Computed values

Compound; Symmetry; Method; Result
CsU2S4; P2/m, No. 10; r2SCAN+rVV10; "sizes of spin moments (with spin-orbit coupling, U) 2.09 μB; net spin moment (with spin-orbit coupling) 4.77 μB per formula unit"
Mn2Pt5Zn; Pbam, No. 55; r²SCAN; "elastic constant (C11) 334 GPa; elastic constant (C12) 121 GPa; elastic constant (C13) 168 GPa; elastic constant (C22) 326 GPa; elastic constant (C23) 174 GPa; elastic constant (C33) 285 GPa"